Calculated properties

crystal, symmetry, system, functional, net spin moment of the cell [μB], largest spin moment on one atom [μB]
Al3 Cr1 O6, "R3, No. 146", "Si_Al (site 2 of 3), 1/12 substitution", DFT (PBE), 13, 3.040